DFT results

* Cu2S (space group Pn-3m, No. 224): DD-r²SCANH with spin-orbit coupling theoretical bandgap 2.56 eV [observed: Cu2S (P21/c): band gap = 1.2 eV (p-type)]
* SrTaNbO4 (space group Pmc2_1, No. 26): HSE06 hybrid DFT theoretical bandgap 1.82 eV
* Ag2CuAsSe2S2 (space group Pmn2_1, No. 31): HSE06 hybrid DFT theoretical bandgap 0.87 eV
* Tl2CaTe2 (space group R-3m): r²SCANh theoretical bandgap 1.34 eV
* CsSb (space group Pnma, No. 62): HSE06 hybrid DFT theoretical bandgap 0.00 eV [observed: CsSb (P212121): band gap = 0.8 eV]
* Sn2O(PO4)2 (space group Pnma, No. 62): HSE06 hybrid DFT theoretical bandgap 4.46 eV
* PtSe (space group P4_2/mmc, No. 131): HSE06 hybrid DFT theoretical bandgap 0.99 eV
* PbTaS3 (space group Pnma, No. 62): r2SCAN meta-GGA theoretical bandgap 0.00 eV [observed: PbTaS3 (phase not stated): band gap = 0 eV (a metal, no gap)]